## rhombohedral SmZnThN3 (R3m, rhombohedral)
r2SCAN results
volume: 17.6 Å³ per atom

## monoclinic Bi2MnO3F3 (Pc, monoclinic)
r2SCAN+rVV10 results
largest atomic moment: 3.16 μB
lead of parallel spins over the best other order: -3.5 meV per magnetic atom

## orthorhombic CsKSr2F6 (Pmc21, orthorhombic)
r2SCAN results
calculated band gap: 7.06 eV

## cubic NaCaIrH6 (F-43m, cubic)
r2SCAN results
density: 4.71 g/cm³
energy above competing phases: -60 meV/atom
cohesive energy: 3.35 eV/atom